crystal & symmetry & system & method & remark & result \\
\hline
In5C3 & P-1 & - & r2SCAN meta-GGA & - & mass density 6.04 g/cm^3; atomisation energy per atom 4.34 eV atom⁻¹; DOS at E$_{F}$ 0.28 per eV per atom \\
monoclinic TeS$_{2}$(10-4) slab & P2/c & - & r2SCAN+D4 & - & E$_{surf}$ 0.17 J/m^2 \\
trigonal FeIn$_{2}$O$_{4}$(OH) & P3m1 & - & r2SCAN+rVV10 & - & bulk modulus K 155 GPa \\
monoclinic Ba$_{2}$FeN$_{2}$ & C2/m & - & r2SCAN meta-GGA & - & formation energy from the elements -0.65 eV atom⁻¹ \\
monoclinic ZrTiCr$_{2}$Ge$_{2}$(111) slab & P2$_{1}$/m & - & r2SCAN meta-GGA & - & E$_{surf}$ 1.89 J/m^2 \\
tetragonal Cu$_{2}$BeO$_{3}$ & P-4m2 & - & r2SCAN+U & - & energy gain of the most stable altermagnetic configuration over the lowest non-altermagnetic one -1.5 meV per magnetic atom \\
rhombohedral Fe$_{11}$O$_{16}$ & R-3m & - & r2SCAN+U & - & maximum local magnetic moment 3.96 μ_B; magnetization 1.01 T; energy gain of the FM state over the most stable alternative spin configuration -142 meV per magnetic atom \\
triclinic NiScSe & P-1 & - & r2SCAN+rVV10 & the magnetic order is undecided & magnetic moment 0.08 μB per atom \\
monoclinic BiRuF$_{7}$ & P2$_{1}$/c & - & r2SCAN+rVV10 & - & mean atomic volume 14.0 Å³ per atom \\
rhombohedral TaMo$_{2}$C$_{2}$ & R-3m & - & r2SCAN meta-GGA & - & magnetic moment 0.00 μB per atom \\
monoclinic V$_{2}$CuSn & C2/m & - & r2SCAN meta-GGA & - & mass density 7.70 g/cm^3; signed distance to the hull of all other phases (positive above) 28 meV/atom; atomisation energy per atom 4.22 eV atom⁻¹; DOS at E$_{F}$ 0.10 per eV per atom \\
monoclinic BaCo$_{2}$RuO$_{5}$ & Cm & - & r2SCAN+U & the magnetic order is undecided & magnetization 0.13 T; abs((N_↑ − N_↓)/(N_↑ + N_↓)) at E$_{F}$ 100 % \\
cubic Cu$_{3}$Ti$_{2}$Os$_{2}$O$_{12}$ & Pn-3 & - & r2SCAN+U & - & bulk modulus K 237 GPa \\
orthorhombic Li$_{5}$BiO & Cmme & - & r2SCAN meta-GGA & - & calculated minimum direct band gap 0.94 eV \\
monoclinic WIr$_{3}$Si$_{4}$ & Pm & - & r2SCAN meta-GGA & - & magnetic moment 0.00 μB per atom \\
orthorhombic Ba$_{3}$Ni$_{2}$O$_{5}$ & Pmma & - & r2SCAN+U & - & magnetic moment 0.00 μB per atom \\
Ti15Mn8Co8Ga & F-43m & - & DFT (PBEsol) & - & average linear CTE at 300 K from full quasi-harmonic PBEsol calculations 8.2 ppm/°C; fraction of the positive contribution to thermal expansion canceled by modes with negative Grüneisen parameters at 300 K (PBEsol) 0.00 % \\
orthorhombic BaCu$_{3}$O$_{4}$(001) slab & Cmmm & - & r2SCAN meta-GGA & may be polar & E$_{surf}$ 0.84 J/m^2 \\
trigonal Bi$_{6}$Po$_{2}$Te$_{4}$Se$_{3}$ & P-3m1 & - & r2SCAN+D4 & - & bulk modulus K 29 GPa \\
orthorhombic Hf$_{3}$Si$_{5}$ & Fdd2 & - & r2SCAN meta-GGA & - & mass density 8.61 g/cm^3; signed distance to the hull of all other phases (positive above) 178 meV/atom; atomisation energy per atom 5.77 eV atom⁻¹; DOS at E$_{F}$ 0.49 per eV per atom \\
monoclinic BaAlRhO$_{4}$ & P2/c & - & r2SCAN meta-GGA & - & calculated minimum direct band gap 2.40 eV \\
tetragonal Ni$_{4}$Pd$_{4}$Cu & I4/mmm & - & r2SCAN meta-GGA & - & formation energy from the elements -0.01 eV atom⁻¹ \\
BeAlMoO4 & Pnma & - & r2SCAN+U & - & formation energy from the elements -2.80 eV atom⁻¹ \\
orthorhombic CuRu$_{2}$OI$_{6}$ & Immm & - & r2SCAN+rVV10 & - & mass density 5.55 g/cm^3; signed distance to the hull of all other phases (positive above) 173 meV/atom; atomisation energy per atom 3.06 eV atom⁻¹; DOS at E$_{F}$ 0.38 per eV per atom \\
monoclinic InTi$_{2}$RuO$_{5}$ & C2/m & - & r2SCAN+U & - & mean atomic volume 11.7 Å³ per atom \\
NbPO5 & C2221 & - & r2SCANh & - & calculated minimum direct band gap 3.88 eV; mass density 4.38 g/cm^3; signed distance to the hull of all other phases (positive above) 253 meV/atom \\
triclinic Ga$_{2}$IrO$_{5}$ & P-1 & - & r2SCAN meta-GGA & - & magnetic moment 0.00 μB per atom \\
monoclinic Ti$_{2}$P$_{3}$NO$_{13}$ & Cc & start: r²SCAN & derived from DFT (r2SCAN) & - & band gap of the r2SCAN starting point for G0W0 1.81 eV \\
trigonal Co$_{3}$RhBi$_{4}$ & P-3m1 & - & r2SCAN+rVV10 & - & bulk modulus K 93 GPa \\
Li4SnTe4 & Aea2 & - & HSEsol & - & mean atomic volume 29.2 Å³ per atom \\
tetragonal MnIrGa & I-4m2 & - & r2SCAN, by a search for non-collinear orders & - & total magnetization from a noncollinear calculation 0.00 μB per formula unit \\
monoclinic PtVSbS$_{6}$ & P2/c & - & r2SCAN+rVV10 & - & magnetic moment 0.00 μB per atom \\